diamond cubic Si [Fd-3m], (Co_i–Ge_Si) defect complex, charge +1, spin 1, about C2v symmetry, nucleus: Si with 4 Si at 2.35 to 2.36 Å, 4.52 Å from the atom with the most spin, mean of 4 alike by hybrid DFT (HSE06) => net unpaired spin inside the atomic Voronoi polyhedron 0.006 electrons, s contribution to the site's PAW-sphere spin magnetisation 0.001 electrons, site-projected net spin of p character (PAW sphere) 0.003 electrons
zircon (ZrSiO4), Vac_Zr defect, charge +1, spin 1/2, about C1 symmetry, nucleus: Zr with 8 O at 2.00 to 2.38 Å, 2.38 Å from the atom with the most spin by DD-PBE0 on HSE06 geometries (remark: the state is in doubt) => net unpaired spin inside the atomic Voronoi polyhedron -0.009 electrons
3C-SiC [F-43m], (Vac_Si–N_C) defect complex, 3C polytype, charge 0, spin 3/2, about C3v symmetry, nucleus: Si with 4 C at 1.84 to 1.90 Å, 1.84 Å from the atom with the most spin, mean of 3 alike by DD-PBE0 on HSE06 geometries (remark: a state with opposed spins is lower; not HSE06's ground state) => net unpaired spin inside the atomic Voronoi polyhedron 0.012 electrons
monoclinic ZrO2 [P21/c], vacancy of O next to a vacancy of O, charge -1, spin 1/2, on the O site with 4 Zr at a mean 2.21 Å and the O site with 4 Zr at a mean 2.21 Å, about Ci symmetry, nucleus: Zr with 7 O at 2.05 to 2.28 Å, 4.07 Å from the atom with the most spin, mean of 2 alike by r2SCAN on HSE06 geometries => net unpaired spin inside the atomic Voronoi polyhedron 0.002 electrons
sinoite (Si2N2O), Fe_Si defect, charge -2, spin 2, about C1 symmetry, nucleus: Fe with 1 O at 1.88 Å and 3 N at 1.98 Å, part of the defect and with the most spin by r2SCAN on HSE06 geometries => net unpaired spin inside the atomic Voronoi polyhedron 3.542 electrons
β-Si3N4, Ti_i defect, charge +2, spin 1, about S6 symmetry, nucleus: Ti with 6 N at 2.39 Å, part of the defect and with the most spin by r2SCAN on HSE06 geometries => net unpaired spin inside the atomic Voronoi polyhedron 1.747 electrons
HfSiO4 [I4_1/amd], (Vac_O–Vac_O) defect complex, charge -3, spin 1/2, about C1 symmetry, nucleus: Si with 3 O at 1.71 to 1.75 Å, 2.66 Å from the atom with the most spin by r2SCAN on HSE06 geometries => net unpaired spin inside the atomic Voronoi polyhedron 0.111 electrons
alpha-quartz SiO2 [P3_221], Pb_Si defect, charge +1, spin 1/2, about C1 symmetry, nucleus: Si with 4 O at 1.60 to 1.64 Å, 3.35 Å from the atom with the most spin by PBEsol on HSE06 geometries (remark: HSE06, which gave the structure, may spread the hole too far) => net unpaired spin inside the atomic Voronoi polyhedron -0.001 electrons
anatase TiO2, Cu_Ti defect, charge -2, spin 1/2, about C2v symmetry, nucleus: Ti with 6 O at 1.86 to 2.01 Å, 3.71 Å from the atom with the most spin, mean of 2 alike by DD-PBE0 on HSE06 geometries => net unpaired spin inside the atomic Voronoi polyhedron 0.013 electrons
monoclinic HfO2 [P21/c], B on Hf's site, charge 0, spin 1/2, about C1 symmetry, nucleus: Hf with 7 O at 2.03 to 2.20 Å, 2.18 Å from the atom with the most spin by PBEsol on HSE06 geometries => net unpaired spin inside the atomic Voronoi polyhedron -0.010 electrons
zinc-blende SiGe [F-43m], vacancy of Ge next to a vacancy of Si, an ordered alloy, charge -3, spin 1/2, about C1 symmetry, nucleus: Si with 3 Ge at 2.48 to 2.60 Å and 1 Si at 2.80 Å, 4.29 Å from the atom with the most spin by PBEsol on HSE06 geometries (remark: sensitive to the k-mesh) => net unpaired spin inside the atomic Voronoi polyhedron 0.010 electrons
wurtzite AlN [P6_3mc], Vac_N defect, charge -2, spin 1/2, about Cs symmetry, nucleus: Al with 3 N at 1.95 to 1.96 Å, 2.69 Å from the atom with the most spin, mean of 2 alike by DD-PBE0 on HSE06 geometries => net unpaired spin inside the atomic Voronoi polyhedron 0.169 electrons
zinc-blende GaP [F-43m], vacancy of Ga, charge -2, spin 1/2, about C3v symmetry, nucleus: P with 4 Ga at 2.36 to 2.39 Å, 3.83 Å from the atom with the most spin, mean of 3 alike by PBEsol on HSE06 geometries => net unpaired spin inside the atomic Voronoi polyhedron 0.042 electrons
cubic Y2O3 [Ia-3], interstitial O, charge +1, spin 1/2, about C1 symmetry, nucleus: Y with 7 O at 2.18 to 2.33 Å, 2.31 Å from the atom with the most spin by PBEsol on HSE06 geometries => net unpaired spin inside the atomic Voronoi polyhedron -0.005 electrons
rutile SnO2 [P42/mnm], vacancy of Sn, charge -1, spin 1/2, about C1 symmetry, nucleus: Sn with 6 O at 1.92 to 2.25 Å, 3.0 Å from the atom with the most spin by PBEsol on HSE06 geometries (remark: the state is in doubt) => net unpaired spin inside the atomic Voronoi polyhedron -0.002 electrons
zinc-blende GaAs [F-43m], As_i defect, charge 0, spin 1/2, about Cs symmetry, nucleus: As with 4 Ga at 2.43 to 2.48 Å, 4.63 Å from the atom with the most spin, mean of 2 alike by r2SCAN on HSE06 geometries => net unpaired spin inside the atomic Voronoi polyhedron 0.036 electrons